Calculated properties

BiIn3Te4 (I4/mmm, tetragonal) was studied in r2SCAN+rVV10, where its elongation of the Wulff shape equals 1, its particle flatness (Wulff model) equals 1, its Wulff area fraction of the main facet family equals 33 %, its ⟨γ⟩_Wulff equals 0.40 J m-2, its 5 nm particle formation energy equals -0.225 eV atom⁻¹ and its sphericity of the Wulff shape equals 0.96.
La5Si3O13 (P63/m) was studied in r2SCAN meta-GGA, where its elongation of the Wulff shape equals 1.47, its particle flatness (Wulff model) equals 1, its Wulff area fraction of the main facet family equals 67 %, its ⟨γ⟩_Wulff equals 0.61 J m-2, its 5 nm particle formation energy equals -3.425 eV atom⁻¹ and its sphericity of the Wulff shape equals 0.90.
SnWO4 (Pnna) was studied in r2SCAN meta-GGA, where its elongation of the Wulff shape equals 1.16, its particle flatness (Wulff model) equals 1.05, its Wulff area fraction of the main facet family equals 46 %, its ⟨γ⟩_Wulff equals 0.38 J m-2, its 5 nm particle formation energy equals -1.980 eV atom⁻¹ and its sphericity of the Wulff shape equals 0.91.
Within r2SCAN meta-GGA, RbSc4Zr3N8 (P63/mmc, hexagonal) is found to have an elongation of the Wulff shape of 1, a Wulff area fraction of the main facet family of 74 % and a ⟨γ⟩_Wulff of 0.98 J m-2.
SrTh5Sb3 (Pm, monoclinic) was studied in r2SCAN+rVV10, where its elongation of the Wulff shape equals 1.04, its particle flatness (Wulff model) equals 1.07, its Wulff area fraction of the main facet family equals 17 %, its ⟨γ⟩_Wulff equals 1.02 J m-2, its 5 nm particle formation energy equals -0.373 eV atom⁻¹ and its sphericity of the Wulff shape equals 0.95.
Cu4Sn3Sb (P-6m2, hexagonal) was studied in r2SCAN+rVV10 (remark: with most of the surface rearranged), where its elongation of the Wulff shape equals 1.04, its particle flatness (Wulff model) equals 1, its Wulff area fraction of the main facet family equals 40 %, its ⟨γ⟩_Wulff equals 0.96 J m-2, its 5 nm particle formation energy equals 0.132 eV atom⁻¹ and its sphericity of the Wulff shape equals 0.96.